First-principles data

CCSD(T)//ωB97X-D3(BJ) predicts that the gas-phase dissociative electron attachment e⁻ + NiBr(NH2) → Ni(NH2)⁻ + Br (remark: not checked against measurements; a ground state's spin is unsure; an electronic state is unsure) has a thermochemical onset at 0 K of 2.93 eV.

r2SCAN-D4//ωB97X-D3(BJ) predicts that the gas-phase dissociative electron attachment e⁻ + AsH(NMe2) → As(NMe2) + H⁻ (remark: not checked against measurements; a ground state's spin is unsure) has a thermochemical onset at 0 K of 2.22 eV.

ωB97M-V//ωB97X-D3(BJ) predicts that the gas-phase dissociative ionization e⁻ + ScCl2(OEt) → ScCl(OEt)⁺ + Cl + 2 e⁻ (remark: not checked against measurements) has a thermochemical onset at 0 K of 11.52 eV.

r2SCAN-D4//ωB97X-D3(BJ) gives the gas-phase dissociative ionization e⁻ + Co(allyl)(CO) → Co(allyl)⁺ + CO + 2 e⁻ (remark: not checked against measurements) a thermochemical onset at 0 K of 9.01 eV.

B2GP-PLYP-D3(BJ)//ωB97X-D3(BJ) predicts that the gas-phase dissociative electron attachment e⁻ + MgCl(SMe) → MgCl + SMe⁻ (remark: not checked against measurements) has a thermochemical onset at 0 K of 1.39 eV.

r2SCAN-D4//ωB97X-D3(BJ) predicts that the gas-phase dissociative ionization e⁻ + RhCp(CNMe) → RhCp⁺ + CNMe + 2 e⁻ (CNMe: methyl isocyanide) (remark: not checked against measurements; a ground state's spin is unsure) has a thermochemical onset at 0 K of 8.75 eV.

CCSD(T)//ωB97X-D3(BJ) predicts that dissociative ionization of gas-phase ZnCl(NH2) by electron impact to give Zn(NH2)⁺ + Cl + 2e⁻ (remark: not checked against measurements) has a thermochemical onset at 0 K of 12.61 eV.

B2GP-PLYP-D3(BJ)//ωB97X-D3(BJ) gives the electron-capture-induced dissociation of vapor-phase Au(OH) into OH and Au⁻ (remark: not checked against measurements) a thermochemical onset at 0 K of 0.17 eV.

ωB97M-V//ωB97X-D3(BJ) predicts that the gas-phase ion-pair dissociation e⁻ + SiH2(OH)2 → SiH(OH)2⁺ + H⁻ + e⁻ (remark: not checked against measurements) has a thermochemical onset at 0 K of 10.00 eV.

ωB97M-V//ωB97X-D3(BJ) gives the gas-phase ion-pair dissociation e⁻ + CuCl(CO) → Cu(CO)⁺ + Cl⁻ + e⁻ (remark: not checked against measurements) a thermochemical onset at 0 K of 7.91 eV.

ωB97M-V//ωB97X-D3(BJ) gives the gas-phase dissociative electron attachment e⁻ + HfF(NMe2) → HfF⁻ + NMe2 (remark: not checked against measurements) a thermochemical onset at 0 K of 3.84 eV.

B2GP-PLYP-D3(BJ)//ωB97X-D3(BJ) gives the gas-phase dissociative electron attachment e⁻ + NbS2 → NbS⁻ + S (remark: not checked against measurements; a ground state's spin is unsure) a thermochemical onset at 0 K of 4.12 eV.

ωB97M-V//ωB97X-D3(BJ) predicts that the gas-phase dissociative electron attachment e⁻ + Ti(OtBu)2 → Ti(OtBu) + OtBu⁻ (remark: not checked against measurements; a ground state's spin is unsure) has a thermochemical onset at 0 K of 3.16 eV.

PBE0-D3(BJ)//ωB97X-D3(BJ) gives the gas-phase dissociative electron attachment e⁻ + GaF2Cl → GaF2 + Cl⁻ (remark: not checked against measurements) a thermochemical onset at 0 K of 0.53 eV.

ωB97M-V//ωB97X-D3(BJ) predicts that the gas-phase dissociative ionization e⁻ + BMe(OMe)2 → BMe(OMe) + OCH3⁺ (rearranged) + 2 e⁻ (remark: not checked against measurements) has a thermochemical onset at 0 K of 12.93 eV.

r2SCAN-D4//ωB97X-D3(BJ) predicts that the gas-phase dissociative ionization e⁻ + BMe(NEt2) → B(NEt2) + CH3⁺ + 2 e⁻ (remark: not checked against measurements) has a thermochemical onset at 0 K of 13.23 eV.

PBE0-D3(BJ)//ωB97X-D3(BJ) gives the gas-phase ion-pair formation e⁻ + GeMe2(SiH3) → GeMe(SiH3)⁺ + CH3⁻ + e⁻ (remark: not checked against measurements) a thermochemical onset at 0 K of 9.99 eV.

PBE0-D3(BJ)//ωB97X-D3(BJ) predicts that the dissociative (e,2e) ionization of gas-phase AlH(NH2) to NH2⁺ and neutral AlH (remark: not checked against measurements) has a thermochemical onset at 0 K of 14.22 eV.

CCSD(T)//ωB97X-D3(BJ) predicts that the gas-phase dissociative ionization e⁻ + MoO2Cl(OEt) → MoOCl(OEt)⁺ + O + 2 e⁻ (remark: not checked against measurements; some of this molecule's thresholds have a large triples correction) has a thermochemical onset at 0 K of 14.43 eV.

ωB97M-V//ωB97X-D3(BJ) gives the gas-phase dissociative ionization e⁻ + ClO3F → ClO3 + F⁺ + 2 e⁻ (remark: not checked against measurements) a thermochemical onset at 0 K of 20.17 eV.

ωB97M-V//ωB97X-D3(BJ) predicts that the gas-phase dissociative electron attachment e⁻ + AgCl(PH3) → Ag(PH3)⁻ (as loosely held pieces) + Cl (remark: not checked against measurements) has a thermochemical onset at 0 K of 3.33 eV.

r2SCAN-D4//ωB97X-D3(BJ) predicts that the gas-phase dissociative ionization e⁻ + MoCl2(PMe3) → MoCl(PMe3)⁺ + Cl + 2 e⁻ (remark: not checked against measurements) has a thermochemical onset at 0 K of 10.49 eV.

r2SCAN-D4//ωB97X-D3(BJ) predicts that the gas-phase DEA reaction CH3CHF2 + e⁻ → CH3CHF⁻ + F (parent molecule: 1,1-difluoroethane) (remark: not checked against measurements) has a thermochemical onset at 0 K of 5.14 eV.

r2SCAN-D4//ωB97X-D3(BJ) gives the gas-phase dissociative electron attachment e⁻ + GaHEt → GaEt + H⁻ (remark: not checked against measurements) a thermochemical onset at 0 K of 1.14 eV.